Simulation summary

With r²SCAN+U, we obtain for MgFeO(BO3) (space group Pnma) a crystal density of 3.81 g/cm^3 and an energy relative to competing phases of 8 meV per atom.
Calculations on HfMoP (space group P-62m) with r2SCAN meta-GGA yield a crystal density of 10.83 g/cm^3, an energy relative to competing phases of -76 meV per atom, an E_coh of 6.16 eV atom⁻¹ and a DOS at EF of 0.33 per eV per atom.
With r2SCAN meta-GGA, we obtain for BiSrO2Cl (space group Cmcm) a crystal density of 6.03 g/cm^3, an energy relative to competing phases of -52 meV per atom and an E_coh of 4.44 eV atom⁻¹.
Calculations on MoLi6N4 (space group P42/nmc) with r²SCAN+rVV10 yield a crystal density of 3.02 g/cm^3, an energy relative to competing phases of -226 meV per atom and an E_coh of 4.06 eV atom⁻¹.
With r2SCAN meta-GGA, we obtain for Ti9C2N4 (space group P-3c1) a crystal density of 4.97 g/cm^3, an energy relative to competing phases of 104 meV per atom, an E_coh of 6.44 eV atom⁻¹ and a DOS at EF of 0.68 per eV per atom.
With r2SCAN meta-GGA, we obtain for Co2KSe2 (space group I4/mmm) a crystal density of 5.01 g/cm^3, an energy relative to competing phases of 45 meV per atom and an E_coh of 3.68 eV atom⁻¹.
With r2SCAN meta-GGA, we obtain for SnZr3O8 (space group P1) a crystal density of 6.07 g/cm^3, an energy relative to competing phases of 33 meV per atom and an E_coh of 6.83 eV atom⁻¹.
Calculations on Be2CaAs2 (space group P-3m1) with r2SCAN meta-GGA yield a crystal density of 3.92 g/cm^3, an energy relative to competing phases of -105 meV per atom and an E_coh of 3.84 eV atom⁻¹.
Calculations on Mg3N2 (space group P-3m1) with r2SCAN meta-GGA yield a crystal density of 2.93 g/cm^3, an energy relative to competing phases of 133 meV per atom and an E_coh of 3.73 eV atom⁻¹. Measurements on Mg3N2 (Ia-3) find a density of 2.712 g/cm³ (298 K) and a cohesive energy of 442.96 kcal/mol (enthalpy of atomisation at 298.15 K).
Calculations on IrFe2Si (space group F-43m) with r2SCAN meta-GGA yield a crystal density of 11.31 g/cm^3, an energy relative to competing phases of 29 meV per atom, an E_coh of 5.65 eV atom⁻¹ and a DOS at EF of 0.41 per eV per atom.
Calculations on InMg3N (space group Pm-3m) with r2SCAN meta-GGA yield a crystal density of 4.04 g/cm^3, an energy relative to competing phases of 99 meV per atom, an E_coh of 2.89 eV atom⁻¹ and a DOS at EF of 0.26 per eV per atom.
With r2SCAN meta-GGA, we obtain for UNd6O12 (space group R-3) a crystal density of 7.16 g/cm^3 and an energy relative to competing phases of -43 meV per atom.
With r2SCAN meta-GGA, we obtain for AuK3Ge4 (space group Pmmn) a crystal density of 4.14 g/cm^3, an energy relative to competing phases of -53 meV per atom and an E_coh of 3.00 eV atom⁻¹.
With r2SCAN meta-GGA, we obtain for Li2Fe12P7 (space group P-6) a crystal density of 5.94 g/cm^3, an energy relative to competing phases of 17 meV per atom, an E_coh of 4.33 eV atom⁻¹ and a DOS at EF of 0.39 per eV per atom.
Calculations on SnGa2MgN4 (space group Pmn21) with r2SCAN meta-GGA yield a crystal density of 5.59 g/cm^3, an energy relative to competing phases of 21 meV per atom and an E_coh of 4.28 eV atom⁻¹.
Calculations on CaSrSi (space group Pnma) with LAK yield a crystal density of 2.85 g/cm^3 and an energy relative to competing phases of -21 meV per atom.
With r2SCAN meta-GGA, we obtain for Fe2MgCu3O8 (space group R-3m) a crystal density of 5.35 g/cm^3, an energy relative to competing phases of 4 meV per atom, an E_coh of 4.62 eV atom⁻¹ and a DOS at EF of 0.30 per eV per atom.
With r2SCAN meta-GGA, we obtain for ZrNi2Al5 (space group I4/mmm) a crystal density of 4.93 g/cm^3, an energy relative to competing phases of 3 meV per atom, an E_coh of 4.74 eV atom⁻¹ and a DOS at EF of 0.29 per eV per atom.
Calculations on LaMgGa (space group P-62m) with r²SCAN+rVV10 yield a crystal density of 5.09 g/cm^3, an energy relative to competing phases of -45 meV per atom, an E_coh of 3.57 eV atom⁻¹ and a DOS at EF of 0.16 per eV per atom.
Calculations on 2H-BaNiO3 (space group P63/mmc) with r²SCAN+U yield a crystal density of 6.13 g/cm^3 and an energy relative to competing phases of -69 meV per atom.
Calculations on VLaO3 (space group Pnma) with r²SCAN+U yield a crystal density of 6.51 g/cm^3 and an energy relative to competing phases of -61 meV per atom.
Calculations on ordered Mg0.4Cd0.6Te0.2S0.8 (space group Cmc21) with r2SCAN meta-GGA yield a crystal density of 4.12 g/cm^3, an energy relative to competing phases of 33 meV per atom and an E_coh of 3.15 eV atom⁻¹.
With r²SCAN+U, we obtain for FeLa2LiO6 (space group R-3) a crystal density of 6.43 g/cm^3 and an energy relative to competing phases of -28 meV per atom.
Calculations on K2Mg3SiP4 (space group C222) with r2SCAN meta-GGA yield a crystal density of 2.07 g/cm^3, an energy relative to competing phases of 29 meV per atom and an E_coh of 3.19 eV atom⁻¹.